Cu2MgSi2 in I4/mmm; r2SCAN; avg. Im ε_inter for λ from 800 to 2500 nm 17
Bi2CsTl5 in Immm; r2SCAN+rVV10; avg. Im ε_inter for λ from 800 to 2500 nm 25
Nb2Ni3Rh3 in Pmmm; r2SCAN; avg. Im ε_inter for λ from 800 to 2500 nm 38
Cu6Sc2Zn in P-3m1; r2SCAN; avg. Im ε_inter for λ from 800 to 2500 nm 48